First-principles data

BaMo3Se3 (P63/m), r2SCAN structure by hybrid DFT (HSE06) → average carrier speed at the Fermi level 6.89 ×10⁵ m/s
amorphous 3:1:2 indium-gallium-zinc oxide, O atom (bonded to 1 In, 1 Ga and 2 Zn; 3.16 Å from the defect) at interstitial H (charge -1; as a hydroxyl; nearest metals Zn at 2.2 Å, In at 2.4 Å, In at 2.6 Å, In at 2.7 Å and Ga at 3.0 Å) by DFT (r2SCAN) (remark: such values missed their lab check; a learned potential made the glass; metals trap two of the electrons, and in HSE06 such forms are almost never as stable as charge +1) → ¹⁷O C_Q 1.86 MHz, EFG asymmetry parameter η 0.74
SiH₂I/NiSi(111) (Ni/Si termination, Cp precoverage 1.9 nm⁻²), A = 1.54 nm² by rev-vdW-DF2 (remark: this method missed its lab check on clean surfaces; the clean surface's cell may differ in width) → weakening of adsorption relative to the clean surface (positive if weaker) -0.07 eV
boron at the coherent heterophase boundary joining the (111) plane of iridium to the (0001) plane of ruthenium, lowest-energy site, 1 solute atom per 0.77 nm², 1:1 coincidence of surface unit cells, 0° in-plane rotation, Ru strained by 0.5% and 0.5% by DFT (r2SCAN) (remark: an idealized interface, with no sites tried inside the Ru) → shortest B-Ir distance from the solute 2.06 Å, Bader charge of the B solute 0.36 e, Voronoi volume VV of solute B 8.7 Å³